DFT results

cubic Mo (Im-3m), As randomly substituted for Mo, 3.0 defects per 100 lattice sites, static lattice, directionally averaged | PBEsol + Kubo-Greenwood | residual electrical resistivity: 23.6 uOhm cm | residual electrical resistivity normalized by defect concentration: 7.9 μΩ cm per % of sites
unpassivated (110) face of rutile-structured TiO2, ordered monolayer of the thiol C6HF5S (R-SH → RS* + H*, R = pentafluorophenyl, H* on a surface anion) | BEEF-vdW on rev-vdW-DF2 geometries (remark: this kind of calculation missed its lab check; sensitive to the slab's thickness; at one density or more, not every molecule is bonded to the surface; at one density or more, protons moved, so the layer isn't quite the equation's product) | grafting density giving the lowest per-molecule energy (of 2.09, 2.61 and 3.49): 2.09 molecules/nm²
amorphous multicomponent oxide with In, Ga and Zn cations in a mole ratio of 5:1:6, O atom (neighbours Zn at 1.88 Å (which has 3 O), In at 2.06 Å (4 O), In at 2.12 Å (5 O); 2.43 Å from the defect) at an O vacancy (charge +2; the missing O was bonded to 3 In and 1 Ga; nearest metals In at 2.4 Å, In at 2.5 Å, Ga at 2.6 Å, In at 2.8 Å and Zn at 3.4 Å), broadened by 1 eV, energy scale aligned to the experimental peak of ZnO | LAK with a full core hole on r²SCAN geometries (remark: not checked against measurements; a learned potential made the glass) | oxygen K-edge photoabsorption cross section at peak 1 of 5: 1.01 Mb | O K-edge XANES peak height (absolute cross section, 2nd of 5 peaks): 0.61 Mb | maximum cross-section of the 3rd of 5 peaks in the O K-edge absorption spectrum: 0.61 Mb | σ_peak (O K-edge, peak 4 of 5): 0.40 Mb | σ_peak (O K-edge, peak 5 of 5): 0.46 Mb
hydroxylated α-Al2O3(0001) (15.3 bridging OH/nm²), band of the bend of OH bonded to two Al (the 3rd highest in wavenumber of 3 such; one mode per cell) at the reacting site before the step O-H* + Si(nPr)Cl3 → O-Si(nPr)Cl2* + HCl, A_cell = 1.4 nm² | rev-vdW-DF2 (remark: not checked against measurements; less sure, as it couples to atoms that were held) | absolute IR intensity A per cell (E-field perpendicular to the surface): 4.9 km/mol
GaN(0001), with three F for every four top Ga atoms, reaction Ga* + F* + HNMe2(g) → Ga(NMe2)* + HF(g) at a top Ga atom (originally bonded to 3 N and 3 F), 1.40 nm² cell | HSE06-D3(BJ)//r²SCAN+rVV10 (remark: not checked against measurements; the polar slab has an unscreened field) | reaction energy ΔE for taking up the ligand: -0.27 eV
wurtzite AlN (P63mc), Ti_Al-Ge_Al associate, charge -1, spin 1/2, about Cs symmetry, nucleus: Ti with 4 N at 1.88 to 2.20 Å and 1 Ge at 2.62 Å, part of the defect and with the most spin | DD-PBE0 on HSE06 geometries | N↑ − N↓ in the atom's Voronoi cell: 0.843 electrons
rutile TiO2 with 1 Al for Ti and 1 interstitial H in 8 formula units, lowest arrangement found, (101) film clamped to the lattice of RuO2, space group P1, the ideal rutile cell's axes | r²SCAN+rVV10 (remark: not checked against measurements; for one orientation of the dopants; the film keeps a shear from its dopants' order; undoped rutile TiO2 comes out much too soft; includes local shifts around the defects) | ionic contribution to the polarization based on formal charges: 8.7 μC cm⁻²
Cl-terminated m-HfO2(-111) (9.2 Cl nm⁻²), reaction Hf* + 4 Cl* + dmpe(g) → Hf vacancy + HfCl4(dmpe)(g) (dmpe = 1,2-bis(dimethylphosphino)ethane) at a top Hf atom (originally bonded to 4 O and 3 Cl), A = 1.31 nm² per surface cell | rev-vdW-DF2//r²SCAN+rVV10 (remark: not checked against measurements; includes the strain of a crowded layer; may include a rearrangement of the surface) | energy of the overall reaction per atom removed: -0.98 eV
perovskite BaTiO3 with 2 Y for Ti and 1 O vacancy in 8 formula units, lowest arrangement found, stress-free, space group P1, pseudocubic axes a ≤ b ≤ c | DFT-LDA (remark: the same calculation in r2SCAN+rVV10 missed its lab check) | soft-mode frequency along the a axis: 291 cm^-1 | soft-mode frequency ω_s in the b direction: 153 cm^-1 | relative weight of the soft mode in the phonon part of the permittivity (E ∥ a): 0.09
otherwise hydrogen-covered silicon (110) face, band of the bend of SiH bonded to three Si (4 modes per cell) beside the reacting site before the step SiHCl3(g) → SiHCl2* + Cl* (at two bonded surface atoms (bare Ge and bare Ge)), A_cell = 1.3 nm² | DFT (PBEsol) | harmonic band position averaged over modes with intensities as weights: 585 cm^-1
4H-SiC, P_Si-Ga_Si associate, most favourable atomic arrangement for each defect charge | DD-r²SCAN (remark: not checked against measurements) | relaxation volume in charge state 0: 1.5 Å³ | slope of the defect formation energy versus biaxial strain in the (001) plane (tensile positive) for charge state 0: -40 meV/% | rate of change of the formation energy with uniaxial-stress tensile strain along [100], q = 0, lowest value over orientations: -18 meV/% | strain sensitivity of the defect formation energy under [100] uniaxial tensile stress, signed maximum over orientations (q = 0): -15 meV/%
amorphous GaZnO_x (Ga/Zn = 5/1), O atom (bonded to 2 Ga and 1 Zn; 3.01 Å from the defect) at an O vacancy holding one H (charge +1; as H on metal; the missing O was bonded to 3 Ga; nearest metals Ga at 1.7 Å, Ga at 2.3 Å, Ga at 2.5 Å, Ga at 2.9 Å and Ga at 3.3 Å) | LAK on r²SCAN geometries (remark: such values missed their lab check; a learned potential made the glass) | nuclear quadrupole coupling constant C_Q of ¹⁷O: 5.11 MHz
cubic ordered Mg0.75Cd0.25Te (P-43m), point defect Na_Mg, atomically ordered alloy | r²SCAN+rVV10 with HSE06 band edges + a polaron self-interaction correction (remark: spin-orbit coupling matters here, and is left out; not converged with the cell's size; the host's gap may be too narrow; this method missed its lab check) | (0/-1) level relative to the valence band maximum: 0.68 eV | (0/-1) level's depth below the conduction band minimum: 2.08 eV
argutite (GeO2), point defect Rh_Ge | r²SCAN with HSE06 band edges (remark: such peaks were too low in GaN) | PL peak position for radiative hole capture by the -1 charge state: 1.65 eV
hydroxylated (101) face of α-cristobalite SiO2 with 4.9 OH nm⁻² present as single silanols, loss peak (mostly the O-C stretch of CH3 bonded to O) in the infrared difference spectrum (after less before, reacting groups only, field normal to the surface, 20 cm-1 line width) of the step O-Hf(OMe)3* + H2O → O-Hf(OH)(OMe)2* + MeOH (earlier: Hf(OMe)4 monomer binds at O-H and loses OMe as MeOH), A_cell = 1.6 nm² | r²SCAN+rVV10 (remark: such values missed their lab check in r2SCAN+rVV10; the product may have lower forms) | harmonic frequency: 1200 cm^-1
Pd solute at the Σ9 (111)/(-1-15)[1-10] asymmetric tilt GB in fcc Cu, solute on the Cu site 3.2 Å away from the interface plane, boundary area of 1.00 nm² per solute atom | r2SCAN meta-GGA (remark: this method missed its lab check) | solute segregation energy, referenced to a substitutional site in bulk Cu (negative values favour segregation): -0.16 eV